Simulation summary

[DFT (PBEsol)] Hf2Si (dihafnium silicide) (space group I4/mcm, no. 140), Zn replacing Si, 1 out of 8: substitution energy = 2.08 eV
[r2SCAN meta-GGA] Ga6PAs4Sb (space group Pmm2, no. 25), Si replacing As (site 3 of 4), 1 out of 8: substitution energy = 1.62 eV